Relaxed structures from a DFT study of interstitial Au in Ga7AlAs8 (F-43m)

They can include metastable forms and reference structures, such as a clean host or a free molecule. Learned potentials proposed many of the starting structures, and made any amorphous part.

A periodic cell (Al4As32AuGa28, charge +1), relaxed in r2SCAN:
65
Lattice="0 11.3396 0 -11.3396 0 0 0 0 11.3396" pbc="T T T"
Ga -8.464 8.452 0.002
As -4.072 4.255 1.176
As -7.15 1.376 1.342
As -1.352 1.351 1.436
As -9.92 4.251 1.405
As -7.052 7.041 1.434
As -1.379 7.148 1.367
As -9.878 9.888 1.405
As -4.245 9.917 1.398
Ga -5.493 2.554 2.568
Ga -11.303 2.826 2.83
Ga -8.564 5.703 2.841
Ga -2.703 5.72 2.793
Ga -11.328 8.533 2.829
Ga -5.66 8.516 2.823
Ga -8.507 11.317 2.839
Ga -2.803 11.279 2.826
Au -5.13 4.801 3.441
As -4.218 1.338 4.238
As -1.381 4.253 4.236
As -7.091 9.91 4.242
As -9.928 1.376 4.253
As -9.951 7.124 4.251
As -4.239 7.154 4.295
As -1.399 9.908 4.261
As -7.329 4.392 4.485
Ga -2.858 2.864 5.622
Al -0.021 0.003 5.682
Ga -8.518 2.687 5.737
Ga -11.301 5.653 5.666
Ga -8.53 8.532 5.671
Ga -2.735 8.497 5.734
Ga -5.661 11.291 5.658
Al -5.749 5.762 5.817
As -7.037 1.361 7.117
As -1.44 1.448 7.05
As -9.89 4.229 7.074
As -4.259 4.269 7.082
As -1.364 7.044 7.118
As -9.935 9.943 7.092
As -4.224 9.903 7.073
As -7.129 7.189 7.159
Ga -11.336 2.835 8.464
Ga -5.635 2.83 8.502
Ga -8.504 5.671 8.497
Ga -2.833 5.657 8.506
Ga -11.304 8.498 8.518
Ga -5.664 8.561 8.523
Ga -8.501 11.324 8.515
Ga -2.814 11.337 8.466
As -9.928 1.419 9.896
As -4.241 1.375 9.904
As -7.076 4.248 9.888
As -1.384 4.246 9.892
As -9.911 7.064 9.934
As -4.244 7.111 9.888
As -7.092 9.923 9.944
As -1.394 9.933 9.899
Ga -2.676 2.68 11.237
Ga -8.523 2.864 11.286
Al -11.336 5.658 11.335
Ga -5.657 5.675 11.271
Ga -2.831 8.527 11.297
Ga -11.283 11.302 11.328
Al -5.665 11.318 11.322

A periodic cell (Al4As32AuGa28, charge -1), relaxed in r2SCAN:
65
Lattice="0 11.3396 0 -11.3396 0 0 0 0 11.3396" pbc="T T T"
Ga -0.003 0.006 0.005
Ga -2.832 8.509 -0.001
As -4.26 4.25 1.307
As -7.133 1.358 1.356
As -1.419 1.429 1.418
As -9.921 4.251 1.381
As -7.09 7.092 1.427
As -1.398 7.092 1.4
As -9.927 9.915 1.409
As -4.243 9.932 1.387
Ga -11.29 2.828 2.828
Ga -5.75 2.784 2.761
Ga -8.563 5.679 2.822
Ga -2.835 5.721 2.834
Ga -11.338 8.511 2.832
Ga -5.677 8.569 2.826
Ga -8.534 11.325 2.837
Ga -2.824 11.313 2.824
As -7.202 4.255 4.232
As -7.11 9.941 4.247
As -1.388 9.932 4.243
As -4.248 1.331 4.252
As -9.925 1.391 4.254
Au -4.241 4.175 4.254
As -1.304 4.248 4.26
As -9.929 7.118 4.252
As -4.268 7.227 4.268
Ga -8.541 2.832 5.667
Ga -11.302 5.682 5.685
Al -5.653 5.655 5.65
Ga -8.491 8.503 5.67
Ga -2.827 8.569 5.678
Al -11.31 11.309 5.67
Ga -5.678 11.32 5.678
Ga -2.755 2.78 5.757
As -7.086 1.428 7.085
As -1.351 1.354 7.137
As -9.915 4.26 7.106
As -7.073 7.078 7.074
As -1.427 7.091 7.088
As -9.905 9.909 7.087
As -4.248 9.942 7.112
As -4.232 4.256 7.201
Ga -8.499 0 8.498
Ga -11.314 2.833 8.514
Ga -5.667 2.831 8.538
Ga -8.503 5.674 8.505
Ga -11.335 8.5 8.5
Ga -5.67 8.502 8.493
Ga -2.837 11.324 8.536
Ga -2.822 5.68 8.562
As -9.919 1.41 9.922
As -4.255 1.392 9.924
As -7.104 4.258 9.915
As -1.383 4.251 9.92
As -9.922 7.083 9.921
As -4.252 7.116 9.93
As -7.087 9.911 9.905
As -1.408 9.915 9.93
Ga -8.511 2.833 11.316
Ga -2.83 2.829 11.291
Al -11.33 5.66 11.329
Ga -5.686 5.682 11.304
Ga -8.501 8.501 11.333
Al -5.67 11.311 11.312

A periodic cell (Al4As32AuGa28, atomic moments summing to 0.5 μB), relaxed in r2SCAN with forces of up to 0.14 eV/Å left:
65
Lattice="0 11.3396 0 -11.3396 0 0 0 0 11.3396" pbc="T T T"
As -7.172 1.344 1.309
As -4.213 4.222 1.283
As -1.373 7.143 1.338
As -1.39 1.404 1.423
As -9.918 4.257 1.387
As -7.066 7.075 1.419
As -9.913 9.91 1.399
As -4.244 9.923 1.388
Ga -5.745 2.669 2.7
Ga -11.282 2.821 2.824
Ga -8.519 5.675 2.813
Ga -2.708 5.74 2.774
Ga -11.321 8.511 2.822
Ga -5.661 8.526 2.82
Ga -8.521 11.313 2.833
Ga -2.812 11.301 2.818
Au -4.513 4.439 3.983
As -4.264 1.337 4.215
As -1.32 4.267 4.229
As -9.915 7.101 4.237
As -7.09 9.922 4.237
As -1.383 9.918 4.238
As -9.917 1.383 4.251
As -7.188 4.224 4.254
As -4.229 7.189 4.275
Ga -2.882 2.893 5.606
Al -0.014 0.006 5.669
Ga -8.519 2.779 5.693
Ga -11.286 5.671 5.676
Al -5.72 5.718 5.742
Ga -8.521 8.531 5.653
Ga -2.779 8.538 5.694
Ga -5.667 11.307 5.67
As -1.448 1.445 7.035
As -7.067 1.397 7.095
As -9.897 4.243 7.089
As -4.263 4.279 7.148
As -7.128 7.131 7.1
As -1.391 7.073 7.09
As -9.932 9.935 7.076
As -4.236 9.92 7.089
Ga -2.828 0.012 8.48
Ga -5.659 2.825 8.52
Ga -0.01 2.827 8.456
Ga -8.507 5.668 8.505
Ga -2.814 5.672 8.526
Ga -11.321 8.501 8.499
Ga -5.663 8.51 8.493
Ga -8.504 11.33 8.497
As -9.945 1.412 9.882
As -4.247 1.391 9.912
As -1.384 4.243 9.901
As -7.09 4.253 9.906
As -9.911 7.085 9.921
As -4.248 7.097 9.908
As -7.088 9.905 9.904
As -1.402 9.94 9.891
Ga -8.545 2.845 11.278
Ga -2.775 2.78 11.28
Al -11.324 5.658 11.311
Ga -5.669 5.672 11.307
Ga -8.486 8.491 11.336
Ga -2.839 8.538 11.288
Ga -11.329 11.335 11.33
Al -5.665 11.305 11.3

A periodic cell (Al4As32AuGa28, charge +1), relaxed in r2SCAN:
65
Lattice="0 11.3396 0 -11.3396 0 0 0 0 11.3396" pbc="T T T"
Ga -8.465 8.464 0.017
Ga -11.306 11.312 0.001
As -4.145 4.23 1.218
As -7.159 1.394 1.345
As -1.372 7.177 1.341
As -1.367 1.368 1.446
As -9.942 4.258 1.404
As -7.053 7.048 1.448
As -9.886 9.901 1.411
As -4.256 9.939 1.403
Ga -5.718 2.661 2.761
Ga -11.309 2.828 2.84
Ga -8.551 5.677 2.834
Ga -2.661 5.738 2.756
Ga -11.325 8.535 2.832
Ga -5.669 8.54 2.828
Ga -8.515 11.338 2.838
Ga -2.83 11.315 2.835
Au -4.969 4.921 3.533
As -4.257 1.377 4.246
As -1.381 4.26 4.24
As -7.098 9.934 4.248
As -9.931 1.39 4.266
As -7.275 4.221 4.344
As -9.94 7.109 4.251
As -4.209 7.23 4.302
As -1.407 9.922 4.258
Ga -2.874 2.882 5.633
Al -0.03 0.013 5.682
Ga -11.311 5.661 5.67
Ga -8.542 8.547 5.662
Ga -5.661 11.308 5.671
Ga -8.55 2.705 5.784
Al -5.752 5.729 5.799
Ga -2.714 8.524 5.772
As -7.052 1.365 7.132
As -1.455 1.455 7.053
As -9.917 4.242 7.098
As -4.273 4.274 7.107
As -1.361 7.051 7.137
As -7.149 7.161 7.12
As -9.946 9.948 7.094
As -4.236 9.91 7.089
Ga -2.832 0.013 8.48
Ga -5.654 2.831 8.52
Ga -0.018 2.833 8.482
Ga -8.511 5.674 8.505
Ga -2.838 5.664 8.518
Ga -11.301 8.503 8.533
Ga -5.67 8.527 8.507
Ga -8.509 11.319 8.527
As -9.944 1.415 9.902
As -4.249 1.391 9.92
As -1.406 4.248 9.912
As -7.091 4.254 9.902
As -9.903 7.074 9.944
As -4.252 7.107 9.901
As -7.088 9.91 9.938
As -1.402 9.946 9.897
Ga -2.713 2.708 11.278
Ga -8.548 2.866 11.293
Ga -5.664 5.676 11.29
Al -0.001 5.667 11.324
Ga -2.849 8.555 11.292
Al -5.674 11.332 11.325

A periodic cell (Al4As32AuGa28, charge +1), relaxed in r2SCAN:
65
Lattice="0 11.3396 0 -11.3396 0 0 0 0 11.3396" pbc="T T T"
Ga -11.327 0.039 0.042
Ga -8.513 2.832 0.012
Ga -2.862 2.812 0
Al -0.118 5.553 0.04
Ga -5.633 5.692 0.046
Ga -8.507 8.512 0.045
Ga -2.839 8.499 0.011
As -7.09 1.404 1.391
As -1.426 1.439 1.438
As -9.937 4.239 1.417
As -4.234 4.249 1.438
As -7.079 7.093 1.437
As -1.433 7.074 1.417
As -9.921 9.942 1.439
As -4.268 9.919 1.395
Ga -8.509 0.034 2.829
Ga -5.675 2.814 2.807
Ga -8.514 5.662 2.81
Ga -5.646 8.503 2.83
Ga -0.009 8.498 2.809
Ga -2.858 11.337 2.808
Ga -0.001 2.846 2.857
Ga -2.826 5.673 2.857
As -4.235 1.438 4.239
As -7.125 4.204 4.208
As -9.922 7.09 4.218
As -1.466 9.886 4.208
As -7.011 10.007 4.204
As -9.945 1.405 4.257
As -1.393 4.279 4.28
As -4.267 7.07 4.255
Ga -8.436 8.571 5.483
Al -0.108 0.012 5.579
Al -5.651 5.555 5.574
Ga -5.629 0.045 5.684
Ga -8.514 2.807 5.662
Ga -2.821 2.847 5.667
Ga -11.313 5.7 5.7
Ga -2.862 8.497 5.663
As -6.904 7.08 6.994
As -9.947 10.081 7.019
As -7.074 1.436 7.089
As -1.427 1.413 7.075
As -9.921 4.214 7.091
As -4.255 4.24 7.076
As -1.451 7.096 7.094
As -4.232 9.944 7.087
Au -9.189 7.779 7.822
Ga -8.497 0.045 8.508
Ga -2.843 0.03 8.505
Ga -5.647 2.829 8.504
Ga -0.01 2.81 8.497
Ga -2.858 5.663 8.496
Ga -5.618 8.519 8.505
Ga -8.45 5.493 8.565
Ga -0.163 8.569 8.565
As -9.925 1.43 9.933
As -4.28 1.395 9.932
As -1.466 4.205 9.89
As -4.241 7.085 9.932
As -7.12 9.889 9.892
As -7.018 4.222 9.992
As -1.455 9.994 9.988
As -10.003 7.035 10.116
Al -5.705 11.304 11.316

A periodic cell (Al4As32AuGa28, atomic moments summing to 0.6 μB), relaxed in r2SCAN:
65
Lattice="0 11.3396 0 -11.3396 0 0 0 0 11.3396" pbc="T T T"
Ga -0.003 0.005 0.003
As -4.253 4.257 1.332
As -7.135 1.359 1.36
As -1.417 1.425 1.417
As -9.919 4.252 1.397
As -7.088 7.096 1.421
As -1.375 7.117 1.376
As -9.925 9.921 1.411
As -4.245 9.927 1.398
Ga -5.756 2.77 2.749
Ga -11.304 2.824 2.822
Ga -8.536 5.685 2.819
Ga -2.79 5.745 2.788
Ga -11.329 8.515 2.836
Ga -5.679 8.548 2.824
Ga -8.528 11.328 2.843
Ga -2.819 11.32 2.819
Au -4.229 4.185 4.245
As -7.171 4.252 4.242
As -1.399 9.927 4.245
As -4.25 1.343 4.255
As -9.929 1.398 4.258
As -1.33 4.256 4.252
As -9.924 7.104 4.253
As -4.257 7.18 4.256
As -7.103 9.933 4.252
Ga -8.532 2.824 5.675
Ga -11.313 5.687 5.688
Al -5.686 5.684 5.685
Ga -8.5 8.505 5.669
Ga -2.825 8.549 5.678
Al -11.316 11.308 5.669
Ga -5.687 11.324 5.687
Ga -2.739 2.764 5.762
As -7.092 1.422 7.091
As -1.354 1.354 7.141
As -9.918 4.255 7.099
As -7.092 7.093 7.093
As -1.421 7.096 7.087
As -9.909 9.91 7.09
As -4.252 9.933 7.104
As -4.241 4.25 7.17
Ga -11.318 2.837 8.517
Ga -5.676 2.823 8.53
Ga -8.508 5.672 8.508
Ga -2.819 5.685 8.534
Ga -11.335 8.503 8.504
Ga -5.669 8.505 8.501
Ga -8.503 11.337 8.503
Ga -2.843 11.327 8.531
As -9.92 1.412 9.923
As -4.259 1.399 9.929
As -7.098 4.255 9.918
As -1.399 4.252 9.918
As -9.922 7.086 9.922
As -4.252 7.103 9.924
As -7.089 9.911 9.91
As -1.41 9.92 9.926
Ga -8.514 2.837 11.321
Ga -2.824 2.825 11.305
Al -11.325 5.656 11.323
Ga -5.688 5.687 11.313
Ga -8.504 8.504 11.335
Ga -2.836 8.514 11.33
Al -5.67 11.309 11.318

A periodic cell (Al4As32AuGa28, atomic moments summing to 0.5 μB), relaxed in r2SCAN with forces of up to 0.10 eV/Å left:
65
Lattice="0 11.3396 0 -11.3396 0 0 0 0 11.3396" pbc="T T T"
Ga -8.464 8.467 0.014
Ga -11.314 11.318 0.001
As -4.188 4.188 1.197
As -7.164 1.367 1.349
As -1.385 1.396 1.42
As -9.935 4.258 1.397
As -7.047 7.054 1.446
As -1.396 7.133 1.377
As -9.901 9.895 1.409
As -4.252 9.941 1.402
Ga -5.7 2.643 2.744
Ga -11.309 2.829 2.834
Ga -8.551 5.678 2.831
Ga -2.707 5.696 2.799
Ga -11.335 8.521 2.835
Ga -5.658 8.548 2.842
Ga -8.536 11.324 2.844
Ga -2.821 11.323 2.826
Au -4.842 4.767 3.672
As -4.248 1.37 4.246
As -9.935 7.113 4.249
As -7.099 9.94 4.244
As -1.388 9.943 4.246
As -9.937 1.394 4.261
As -7.281 4.239 4.326
As -1.363 4.25 4.25
As -4.225 7.267 4.333
Ga -2.865 2.879 5.646
Al -0.017 0.014 5.682
Ga -8.561 2.752 5.744
Ga -11.317 5.674 5.67
Ga -8.523 8.539 5.664
Ga -2.756 8.583 5.736
Ga -5.667 11.321 5.67
Al -5.726 5.732 5.773
As -7.07 1.392 7.111
As -1.442 1.439 7.07
As -9.929 4.253 7.099
As -4.266 4.28 7.114
As -7.138 7.145 7.125
As -1.387 7.084 7.107
As -9.933 9.94 7.091
As -4.241 9.941 7.101
Ga -2.837 0.005 8.5
Ga -5.656 2.838 8.511
Ga -0.007 2.834 8.485
Ga -8.524 5.671 8.51
Ga -2.83 5.678 8.512
Ga -11.314 8.506 8.521
Ga -5.664 8.528 8.504
Ga -8.503 11.328 8.517
As -9.935 1.414 9.908
As -4.251 1.394 9.905
As -7.096 4.259 9.896
As -1.391 4.26 9.896
As -9.915 7.082 9.942
As -4.251 7.109 9.907
As -7.087 9.913 9.931
As -1.407 9.933 9.912
Ga -2.746 2.748 11.247
Ga -8.532 2.859 11.296
Ga -5.662 5.664 11.285
Al -0.003 5.665 11.328
Ga -2.843 8.534 11.316
Al -5.665 11.328 11.317

A periodic cell (Al4As32AuGa28, charge -1), relaxed in r2SCAN:
65
Lattice="0 11.3396 0 -11.3396 0 0 0 0 11.3396" pbc="T T T"
Al -5.671 0.003 0.004
Ga -5.68 5.673 0.002
Ga -8.505 8.509 0.005
Ga 0 11.335 0.004
Al -0.004 5.675 0.117
As -9.743 4.076 1.254
As -1.603 7.273 1.252
As -7.03 1.366 1.448
As -1.411 1.424 1.412
As -4.251 4.264 1.412
As -7.089 7.092 1.43
As -9.923 9.922 1.43
As -4.307 9.984 1.448
Au -11.162 5.851 2.677
Ga -2.822 0.012 2.836
Ga -11.274 2.838 2.792
Ga -5.662 2.852 2.835
Ga -8.524 5.666 2.836
Ga -2.832 5.737 2.794
Ga -0.011 8.481 2.834
Ga -5.685 8.515 2.858
Ga -8.5 11.328 2.857
As -9.911 1.41 4.27
As -4.233 1.442 4.251
As -7.085 4.262 4.263
As -1.419 4.253 4.265
As -4.262 7.102 4.27
As -7.069 9.946 4.291
As -1.412 9.926 4.261
As -9.75 7.261 4.425
Al -11.33 0.002 5.684
Ga -5.646 0.029 5.667
Ga -8.494 2.838 5.679
Ga -2.839 2.835 5.695
Ga -11.282 5.73 5.682
Al -5.67 5.686 5.685
Ga -2.838 8.522 5.68
Ga -8.401 8.613 5.869
As -7.069 1.429 7.095
As -1.397 1.44 7.089
As -9.901 4.267 7.104
As -4.235 4.277 7.088
As -7.053 7.08 7.15
As -1.407 7.113 7.103
As -4.247 9.947 7.096
As -9.935 9.961 7.149
Ga -8.499 0.008 8.505
Ga -2.823 0.035 8.499
Ga -11.331 2.862 8.517
Ga -5.644 2.853 8.498
Ga -2.812 5.683 8.516
Ga -5.667 8.515 8.506
Ga -8.506 5.672 8.557
Ga -0.004 8.508 8.556
As -9.924 1.385 9.885
As -4.255 1.423 9.928
As -7.063 4.232 9.92
As -4.291 7.089 9.885
As -7.086 9.929 9.925
As -1.441 9.955 9.92
As -1.396 4.279 9.957
As -9.944 7.072 9.975
Ga -8.384 2.642 11.254
Ga -2.832 2.843 11.332
Ga -3.032 8.631 11.251

A periodic cell (Al4As32AuGa28, charge -1), relaxed in r2SCAN with forces of up to 0.21 eV/Å left:
65
Lattice="0 11.3396 0 -11.3396 0 0 0 0 11.3396" pbc="T T T"
Ga -0.011 0 0.008
Ga -8.513 2.837 0.013
Ga -2.849 2.816 0.033
Ga -5.688 5.665 0.03
Al -0.026 5.663 0.019
Ga -2.851 8.509 0.025
Al -5.685 11.323 0.023
As -7.103 1.409 1.435
As -1.434 1.381 1.426
As -10.002 4.223 1.382
As -4.277 4.236 1.444
As -7.13 7.087 1.413
As -1.436 7.085 1.436
As -9.938 9.915 1.42
As -4.287 9.871 1.414
Ga -8.721 5.759 2.733
Ga -0.047 2.815 2.849
Ga -2.853 5.664 2.85
Ga -0.024 8.512 2.849
Ga -2.788 11.18 2.782
Ga -8.528 11.332 2.843
Ga -5.713 2.842 2.889
Ga -5.69 8.449 2.857
As -4.145 1.29 4.145
As -7.286 4.412 4.087
As -7.1 9.902 4.249
As -9.958 1.4 4.259
As -1.453 4.237 4.277
As -4.295 7.028 4.292
As -9.989 7.124 4.271
As -1.417 9.873 4.281
Ga -8.518 2.852 5.638
Au -5.657 2.951 5.631
Ga -2.903 2.842 5.714
Al -5.695 5.543 5.687
Ga -0.036 5.664 5.687
Ga -8.508 8.488 5.675
Ga -2.86 8.452 5.685
Ga -5.664 11.32 5.661
Al -0.028 11.324 5.68
As -1.438 1.409 7.101
As -9.937 4.255 7.093
As -7.085 7.052 7.08
As -1.422 7.085 7.127
As -9.942 9.904 7.085
As -4.251 9.904 7.097
As -7.165 1.341 7.165
As -4.104 4.402 7.283
Ga -5.65 2.848 8.521
Ga -0.011 2.835 8.508
Ga -8.519 5.675 8.516
Ga -5.679 8.489 8.502
Ga -0.005 8.499 8.513
Ga -2.843 11.331 8.526
Ga -8.584 11.268 8.577
Ga -2.747 5.753 8.713
As -9.942 1.422 9.941
As -7.1 4.256 9.938
As -9.944 7.077 9.941
As -7.088 9.907 9.934
As -1.424 9.913 9.937
As -4.264 1.398 9.954
As -1.384 4.224 9.989
As -4.274 7.127 9.985
Ga -8.516 8.503 11.337

A periodic cell (Al4As32AuGa28, charge +1), relaxed in r2SCAN:
65
Lattice="0 11.3396 0 -11.3396 0 0 0 0 11.3396" pbc="T T T"
Ga -2.779 2.793 -0.001
As -9.812 9.884 1.194
As -7.024 1.507 1.325
As -1.474 7.061 1.335
As -1.366 1.379 1.429
As -4.2 4.227 1.395
As -9.911 4.27 1.387
As -7.014 7.033 1.43
As -4.251 9.93 1.386
Ga -8.312 0.06 2.727
Ga -11.337 8.335 2.713
Ga -2.859 0.008 2.818
Ga -11.326 2.872 2.813
Ga -5.637 2.862 2.823
Ga -8.488 5.648 2.819
Ga -2.833 5.666 2.823
Ga -5.619 8.5 2.823
Au -10.609 10.603 3.517
As -4.247 1.439 4.236
As -7.063 4.254 4.238
As -1.41 4.268 4.231
As -9.911 7.05 4.23
As -4.246 7.06 4.248
As -7.029 9.934 4.222
As -9.874 1.564 4.291
As -1.576 9.898 4.325
Ga -2.848 2.88 5.643
Ga -8.52 8.552 5.612
Ga -8.369 2.851 5.747
Ga -11.314 5.638 5.658
Al -5.683 5.681 5.662
Ga -5.618 11.333 5.654
Al -0.073 0.057 5.783
Ga -2.85 8.372 5.752
As -7.105 7.124 7.034
As -7.017 1.379 7.118
As -1.466 1.491 7.107
As -9.892 4.232 7.07
As -4.258 4.277 7.073
As -1.364 7.035 7.119
As -9.924 9.942 7.085
As -4.223 9.906 7.072
Ga -2.831 0.004 8.488
Ga -5.616 2.833 8.511
Ga -11.329 2.858 8.496
Ga -8.482 5.676 8.452
Ga -2.827 5.651 8.51
Ga -11.299 8.5 8.504
Ga -5.668 8.504 8.46
Ga -8.497 11.335 8.501
As -9.906 1.439 9.888
As -4.221 1.405 9.927
As -1.404 4.246 9.924
As -7.055 4.275 9.879
As -9.895 7.055 9.898
As -4.256 7.089 9.886
As -7.06 9.916 9.892
As -1.407 9.924 9.878
Ga -11.324 0.004 11.268
Ga -8.502 2.886 11.278
Ga -5.613 5.639 11.322
Al -11.327 5.665 11.31
Ga -8.361 8.372 11.257
Ga -2.853 8.536 11.278
Al -5.655 11.335 11.307

A periodic cell (Al4As32AuGa28, charge +1), relaxed in r2SCAN with forces of up to 0.16 eV/Å left:
65
Lattice="0 11.3396 0 -11.3396 0 0 0 0 11.3396" pbc="T T T"
Ga -8.631 2.711 0.042
Ga -5.662 5.666 0.006
As -7.085 1.402 1.394
As -1.388 1.417 1.398
As -4.226 4.25 1.389
As -9.934 4.251 1.402
As -7.073 7.099 1.396
As -1.421 7.097 1.354
As -9.904 9.937 1.394
As -4.242 9.914 1.356
Ga -8.498 0.014 2.825
Ga -11.318 2.831 2.828
Ga -5.671 2.848 2.78
Ga -8.486 5.663 2.788
Ga -2.804 5.671 2.774
Ga -5.656 8.523 2.781
Ga -0.006 8.509 2.767
Ga -2.826 11.321 2.769
As -4.277 1.378 4.167
As -7.045 4.285 4.206
As -1.408 4.253 4.21
As -9.953 7.062 4.173
As -4.174 7.151 4.158
As -7.077 9.924 4.209
As -1.387 9.943 4.198
As -9.892 1.436 4.254
Ga -2.785 2.727 5.522
Al -5.578 5.762 5.518
Ga -8.606 8.555 5.531
Al -11.325 0.01 5.635
Ga -8.445 2.866 5.639
Ga -0.003 5.669 5.634
Ga -2.784 8.531 5.618
Ga -5.657 11.324 5.633
As -1.406 1.413 7.042
As -9.929 4.252 7.046
As -4.064 4.257 6.955
As -1.388 7.104 7.046
As -7.084 7.263 6.955
As -9.927 9.931 7.049
As -4.216 9.937 7.039
As -7.071 1.388 7.053
Au -6.344 4.97 7.833
Ga -5.606 2.647 8.534
Ga -0.005 2.837 8.456
Ga -8.674 5.719 8.525
Ga -2.774 5.682 8.47
Ga -11.338 8.524 8.462
Ga -5.649 8.557 8.456
Ga -8.497 11.326 8.461
Ga -2.803 11.335 8.456
As -9.96 1.375 9.859
As -1.389 4.256 9.887
As -9.955 7.148 9.948
As -4.277 7.056 9.857
As -7.076 9.935 9.886
As -1.417 9.915 9.884
As -4.175 1.37 9.954
As -7.161 4.169 10.104
Ga -2.783 2.851 11.328
Al -0.003 5.663 11.321
Ga -8.472 8.532 11.329
Ga -2.852 8.486 11.265
Al -5.673 11.329 11.317
Ga -0.005 11.32 11.313

A periodic cell (Al4As32AuGa28, atomic moments summing to 0.5 μB), relaxed in r2SCAN:
65
Lattice="0 11.3396 0 -11.3396 0 0 0 0 11.3396" pbc="T T T"
Ga -8.474 8.477 0.001
As -7.169 1.356 1.315
As -4.203 4.215 1.26
As -1.373 7.148 1.336
As -1.386 1.392 1.426
As -9.92 4.253 1.389
As -7.056 7.062 1.427
As -9.901 9.902 1.399
As -4.246 9.925 1.388
Ga -5.729 2.662 2.716
Ga -11.282 2.815 2.828
Ga -8.522 5.669 2.818
Ga -2.684 5.728 2.769
Ga -11.319 8.512 2.824
Ga -5.658 8.526 2.823
Ga -8.518 11.316 2.832
Ga -2.813 11.293 2.823
Au -4.604 4.567 3.886
As -4.263 1.338 4.216
As -1.324 4.26 4.23
As -9.916 7.1 4.237
As -7.09 9.923 4.235
As -1.383 9.914 4.245
As -9.913 1.382 4.255
As -7.208 4.219 4.271
As -4.228 7.207 4.288
Ga -2.904 2.906 5.584
Al -0.019 0.012 5.67
Ga -8.521 2.765 5.713
Ga -11.285 5.666 5.672
Ga -8.528 8.539 5.652
Ga -2.768 8.534 5.712
Ga -5.661 11.298 5.668
Al -5.729 5.719 5.763
As -1.455 1.456 7.026
As -7.059 1.386 7.099
As -9.898 4.243 7.092
As -4.265 4.277 7.138
As -7.138 7.14 7.104
As -1.383 7.065 7.098
As -9.936 9.94 7.078
As -4.234 9.915 7.093
Ga -2.824 0.014 8.471
Ga -5.652 2.823 8.518
Ga -0.012 2.825 8.454
Ga -8.507 5.667 8.507
Ga -2.818 5.665 8.524
Ga -11.314 8.499 8.504
Ga -5.664 8.511 8.497
Ga -8.501 11.325 8.502
As -9.945 1.409 9.882
As -4.242 1.386 9.909
As -1.384 4.241 9.901
As -7.088 4.251 9.901
As -9.908 7.08 9.926
As -4.246 7.098 9.905
As -7.084 9.904 9.913
As -1.4 9.941 9.887
Ga -8.544 2.847 11.276
Ga -2.764 2.765 11.275
Al -11.325 5.655 11.312
Ga -5.665 5.668 11.299
Ga -2.84 8.542 11.285
Ga -11.321 11.326 11.332
Al -5.664 11.313 11.304

A periodic cell (Al4As32AuGa28, atomic moments summing to 0.6 μB), relaxed in r2SCAN:
65
Lattice="0 11.3396 0 -11.3396 0 0 0 0 11.3396" pbc="T T T"
Al -5.708 0.005 0.009
Ga -5.692 5.67 0.012
Ga -8.524 8.504 0.002
Ga -0.02 11.333 0.012
Al -0.037 5.679 0.056
As -9.815 4.138 1.327
As -1.596 7.254 1.273
As -7.082 1.391 1.441
As -1.436 1.416 1.419
As -4.273 4.247 1.416
As -7.103 7.092 1.424
As -9.939 9.92 1.425
As -4.319 9.97 1.437
Au -0.102 5.69 2.709
Ga -2.845 0.001 2.839
Ga -11.338 2.807 2.847
Ga -5.685 2.839 2.84
Ga -8.507 5.654 2.837
Ga -2.882 5.691 2.831
Ga -5.69 8.503 2.847
Ga -0.052 8.512 2.817
Ga -8.526 11.334 2.849
As -9.933 1.398 4.282
As -4.289 1.396 4.251
As -7.099 4.243 4.27
As -4.287 7.088 4.278
As -9.87 7.152 4.328
As -7.102 9.925 4.262
As -1.443 9.922 4.27
As -1.512 4.166 4.359
Ga -8.513 2.826 5.683
Al -5.7 5.668 5.688
Ga -0.014 5.665 5.713
Ga -2.861 8.506 5.682
Ga -5.693 11.33 5.678
Al -0.025 11.334 5.687
Ga -2.953 2.754 5.761
Ga -8.476 8.567 5.76
As -7.097 1.413 7.099
As -1.433 1.415 7.107
As -9.925 4.243 7.109
As -4.285 4.267 7.117
As -7.111 7.079 7.109
As -1.438 7.099 7.107
As -9.952 9.936 7.115
As -4.275 9.922 7.099
Ga -2.858 0.008 8.509
Ga -5.683 2.833 8.518
Ga -0.016 2.842 8.518
Ga -8.532 5.67 8.536
Ga -2.841 5.672 8.521
Ga -5.716 8.505 8.495
Ga -0.012 8.498 8.531
Ga -8.524 11.333 8.504
As -9.949 1.385 9.902
As -4.278 1.41 9.937
As -7.091 4.25 9.923
As -1.427 4.257 9.947
As -4.318 7.082 9.885
As -7.112 9.923 9.929
As -1.44 9.942 9.912
As -9.955 7.074 9.958
Ga -3.031 8.637 11.222
Ga -8.432 2.705 11.259
Ga -2.854 2.831 11.338
